crystal  case  method  remark  result
clean W(110) surface  reaction HfCp2Cl2 → C10H9Cl2Hf* + H* (by C-H scission; HfCp2Cl2 = dichlorobis(cyclopentadienyl)hafnium) at a full inhibitor layer of aniline (bound by aniline → C6H6N* + ½ H2; 2.7 per nm²), 1.48 nm² cell, gas at 10 Pa  transition-state theory on rev-vdW-DF2//r2SCAN+rVV10  not checked against measurements; assumes that the H is carried off; with estimated vibrations  log10 of the net rate per site in s⁻¹, ignoring competing reactions (150 °C) -12.0; log10 of the net rate per site in s⁻¹, ignoring competing reactions (250 °C) -10.1; log10 of the net rate per site in s⁻¹, ignoring competing reactions (350 °C) -8.7
clean Mo(110) surface  reaction Si(NCO)4 → Si(NCO)3* + NCO* at a full inhibitor layer of aniline (bound by aniline → C6H6N* + ½ H2; 2.6 per nm²), less one molecule per cell,, 1.54 nm² cell  optB88-vdW//r2SCAN+rVV10  not checked against measurements  transition-state energy (relative to the separated reactants) -2.78 eV; shift of the transition-state energy by the inhibitor (inhibited less uninhibited surface, each at its best site) 0.66 eV; reaction energy (from the separated reactants to the adsorbed products) -2.88 eV
clean Ru(0001) surface  bis(ethylcyclopentadienyl)ruthenium adsorbed on a full inhibitor layer of phenol (bound by phenol → C6H5O* + ½ H2; 2.5 per nm²), less one molecule per cell,, 1.57 nm² cell, gas at 10 Pa  transition-state theory on rev-vdW-DF2//r2SCAN+rVV10  not checked against measurements; with estimated vibrations  log10 of the equilibrium fractional coverage by the intact molecule, ignoring reactions (250 °C) -6.7
non-crystalline SiO2 with 4.1 surface OH groups per square nanometer  reaction O-[C3H9Si]* + GaMe3 → O-GaMe2* + [C3H9Si]Me (GaMe3 = trimethylgallium) at a full inhibitor layer of (dimethylamino)trimethylsilane (bound by SiMe3(NMe2) + H* → SiC3H9* + C2H7N; 2.8 per nm²), 1.45 nm² cell, gas at 10 Pa  transition-state theory on ωB97M-V//r2SCAN+rVV10  not checked against measurements; one patch of a glass that a learned potential made; the slab has a lower form; with estimated vibrations  log10 of the rate constant of the reaction from the adsorbed state in s⁻¹ (250 °C) -11.6